First-principles data

| Compound | Symmetry | Case | Theory | Remark | Result | experiment |
|---|---|---|---|---|---|---|
| OsSbSe | P21/c, No. 14 | (100) slab, 11.7 Å film | DFT (LDA) | - | EA 4.81 eV | - |
| AlAg2Mg | Fm-3m, No. 225 | (110) slab, 9.2 Å film | DFT (PBEsol) | doubtful: it includes the strain energy of another functional's geometry | surface energy γ 1.01 J/m² | - |
| TiHfN2 | C2, No. 5 | neutral Hf vacancy defect (site 3 of 3), 36-atom cell, from the pure elements | DFT (PBEsol) | doubtful | formation energy E_f 2.78 eV | - |
| L10 NiFe | - | - | DFT (LDA) | - | DOS near EF (about ±0.4 eV) 0.757 states/eV per atom; spin polarization near EF -51.52 %; largest local magnetic moment (spin contribution) 2.761 μB | Fe0.5Ni0.5 (alloy, Fm-3m): ordered moment = 2.54 μB (single crystal, for Fe, 300 K, disordered, neutron scattering) |
| AgNi | P-6m2, No. 187 | (11-20) slab, 5.4 Å film | DFT (PBEsol) | - | surface energy γ 1.45 J/m² | - |
| NbTa2CN2 | Amm2, No. 38 | (010) slab, 18.5 Å film | PET-MAD-S 1.6 (machine-learned potential) | - | surface energy γ 3.14 J/m² | - |
| CuCo | P2/m, No. 10 | (001) slab, 6.1 Å film | DFT (PBEsol) | - | electron work function 5.02 eV | - |
| TaNbC2 | P4/mmm, No. 123 | (110) slab, 4.4 Å film | DFT (PBE) | - | DOS near EF (about ±0.2 eV) 0.394 states/eV per atom | - |
| hP12-tungsten diboride | - | Cl dopant on a B site (site 1 of 3), 1 in 32 | DFT (PBE) | - | DOS near EF (about ±0.4 eV) 0.305 states/eV per atom | - |
| PtRh | R-3m, No. 166 | - | DFT (PBEsol) | - | DOS near EF (about ±0.4 eV) 1.552 states/eV per atom | - |
| CrMo2WN4 | P-3m1, No. 164 | Mn dopant on a Cr site, 1 in 4 | DFT (LDA) | doubtful | DOS near EF (about ±0.4 eV) 0.526 states/eV per atom | - |
| GaInS2 | P-6m2, No. 187 | neutral Ga vacancy defect, 32-atom cell | PBE+D3(BJ) | - | mean outward relaxation of the nearest neighbours around the defect 0.105 Å | - |
| InNi2La2 | P4/mbm, No. 127 | - | DFT (LDA) | - | DOS near EF (about ±0.2 eV) 0.673 states/eV per atom | - |
| HgCdSe2 | P3m1, No. 156 | (11-20) slab, 8.8 Å film | DFT (PBE) | - | average distance from each atom to its closest neighbor 2.637 Å; z_max − z_min of the slab's atomic positions 7.022 Å; shortest interatomic distance d_min 2.608 Å | - |
| tetragonal lithium indium oxide | - | (100) slab, 10.8 Å film | DFT (r2SCAN) | - | EA 3.23 eV | - |
| Ga3CuCo | P3m1, No. 156 | Ir dopant on a Co site, 1 in 6 | DFT (PBEsol) | - | DOS near EF (about ±0.4 eV) 0.328 states/eV per atom | - |
| AlGa2P3 | I-4m2, No. 119 | (100) slab, 3.9 Å film | DFT (PBE) | doubtful: it includes the strain energy of another functional's geometry | surface energy γ 0.63 J/m² | - |
| dibasic lead sulfate (Pb3SO6) | P21/m, No. 11 | two-dimensional crystal, 1 layer | optB88-vdW | - | EA 3.33 eV | - |
| rosiaite (lead metaantimonate) | - | (11-20) slab, 10.8 Å film | WC | - | EA 4.84 eV | - |
| PtTiSi | Pnma, No. 62 | (001) slab, 3.7 Å film | DFT (PBE) | - | average distance from each atom to its closest neighbor 2.452 Å; z_max − z_min of the slab's atomic positions 2.271 Å; shortest interatomic distance d_min 2.360 Å | - |
| InGaMgO4 | R3m | (11-20) surface, 8.5 Å film | DFT (PBE) | - | average distance from each atom to its closest neighbor 1.976 Å; z_max − z_min of the slab's atomic positions 6.968 Å; shortest interatomic distance d_min 1.870 Å | - |
| TiHfSr2O6 | I4/m, No. 87 | - | DFT (LDA) | - | ε(0) 49.8 | SrHf0.5Ti0.5O3 (alloy): static permittivity = 62.8 (epitaxial film, grown at 750 °C) |
| Cd (cadmium metal) | - | film with its surfaces parallel to the (111) planes, about 13 Å thick, with Sb for the outermost Cd | DFT (PBE) | doubtful | DOS near EF (about ±0.2 eV) 0.447 states/eV per atom | - |
| In3PAsSb | Imm2, No. 44 | (010) slab, 6.6 Å film | DFT (r2SCAN) | - | ionisation energy 4.88 eV | - |
| rutile titania | - | - | DFT (r2SCAN) | doubtful: it includes the strain energy of another functional's geometry | heat of formation -3.33 eV atom⁻¹ | formation enthalpy = -944 kJ/mol, or -3.261 eV/atom (rutile, 298 K) |
| IrNa4O4 | I4/m, No. 87 | - | DFT (PBE) | doubtful: the cell isn't fully relaxed | mean atomic volume 13.5 Å³ per atom | - |
| ZrHf | P-6m2, No. 187 | - | DFT (PBEsol) | - | DOS near EF (about ±0.2 eV) 0.907 states/eV per atom; average vF 3.042 10⁵ m/s | - |
| 2H-SiC | P63mc | neutral C vacancy, under +1.5% of biaxial strain in the (0001) plane, 36-atom cell | PBE+D4 | doubtful | net spin magnetization integrated over the cell 0.221 μB; largest local magnetic moment (spin contribution) 0.017 μB | - |
| AlScSb2 | R3m, No. 160 | - | DFT (PBE) | - | heat of formation -0.26 eV atom⁻¹ | - |
| Zr6CN5 | Cmmm, No. 65 | - | DFT (PBE) | - | DOS near EF (about ±0.4 eV) 0.285 states/eV per atom | - |
| ZnGeCl6 | - | two-dimensional crystal | DFT (PBEsol) | - | EA 5.25 eV | - |
| B1 rubidium chloride | - | (001) slab, 6.5 Å film | DFT (LDA) | - | theoretical min. direct gap 4.661 eV | bulk RbCl (rocksalt, Fm-3m): band gap = 8.2 eV (80 K, direct, Γ15(3/2)-Γ1 interband threshold, optical absorption) |